## β-Si3N4(0001) terminated with 6.0 Cl/nm² and 6.0 NH/nm², reaction aniline → NHPh* + H* (by N-H scission, opening one of the surface's Si-N bonds), 1.50 nm² cell, gas at 10 Pa
transition-state theory on optB88-vdW//r2SCAN+rVV10 results
remark: r2SCAN+rVV10 missed its lab check on sticking probabilities; a higher saddle may lie on the way; the product can fall back, so it assumes a further step that takes 1 s; with estimated vibrations
log10 of the net turnover frequency in s⁻¹ at 150 °C, neglecting competing reactions: -28.9
log10 of the net turnover frequency in s⁻¹ at 250 °C, neglecting competing reactions: -23.9
log10 of the net turnover frequency in s⁻¹ at 350 °C, neglecting competing reactions: -22.0
log10 of the net turnover frequency in s⁻¹ at 450 °C, neglecting competing reactions: -21.0

## OH-terminated amorphous Ta2O5 (4.7 groups/nm²) with Mo(CO)5* from Mo(CO)6 adsorption (CO given off as the byproduct), reaction Mo(CO)5* + H2 → Mo(CO)5(H2) (which leaves the surface), 1.27 nm² cell, gas at 10 Pa
transition-state theory on rev-vdW-DF2//r2SCAN+rVV10 results
remark: not checked against measurements; one patch of a glass that a learned potential made; the slab has a lower form
log10 of the net turnover frequency in s⁻¹ at 150 °C, neglecting competing reactions: -3.0
log10 of the net turnover frequency in s⁻¹ at 250 °C, neglecting competing reactions: -1.4
log10 of the net turnover frequency in s⁻¹ at 350 °C, neglecting competing reactions: -0.4
log10 of the net turnover frequency in s⁻¹ at 450 °C, neglecting competing reactions: 0.4

## bare TiN(100), reaction Mo(cht)(CO)3 → C10H7MoO3* + H* (by C-H scission, on the surface's metal atoms; Mo(cht)(CO)3 = tricarbonyl(cycloheptatriene)molybdenum) at a full inhibitor layer of acetic acid (bound by AcOH → C2H3O2* + ½ H2; 5.6 per nm²), 1.78 nm² cell, gas at 10 Pa
transition-state theory on rev-vdW-DF2//r2SCAN+rVV10 results
remark: not checked against measurements; from a constrained structure, not a true saddle; the final products' energy is unknown; with estimated vibrations
log10 of the net turnover frequency in s⁻¹ at 150 °C, neglecting competing reactions: -45.8
log10 of the net turnover frequency in s⁻¹ at 250 °C, neglecting competing reactions: -37.7
log10 of the net turnover frequency in s⁻¹ at 350 °C, neglecting competing reactions: -32.1

## amorphous HfO2 with 6.7 OH per nm², reaction O-[C3H9Si]* + Hf(NMe2)4 → O-Hf(NMe2)3* + [C3H9Si]NMe2 (Hf(NMe2)4 = tetrakis(dimethylamido)hafnium) at a full inhibitor layer of methoxytrimethylsilane (bound by SiMe3(OMe) + H* → SiC3H9* + CH4O; 2.5 per nm²), 1.19 nm² cell, gas at 10 Pa
transition-state theory on rev-vdW-DF2//r2SCAN+rVV10 results
remark: not checked against measurements; an unconfirmed saddle; one patch of a glass that a learned potential made; other bonds change too; with estimated vibrations
log10 of the net turnover frequency in s⁻¹ at 150 °C, neglecting competing reactions: -22.9
log10 of the net turnover frequency in s⁻¹ at 250 °C, neglecting competing reactions: -20.0
log10 of the net turnover frequency in s⁻¹ at 350 °C, neglecting competing reactions: -18.1